Computed values

| Crystal | Case | Functional | ΔEf [eV] |
|---|---|---|---|
| C15 TiCo2 | neutral Ti monovacancy (V_Ti), 24-atom cell, Co-rich | SevenNet-l3i5 (machine-learned potential) | 1.48 |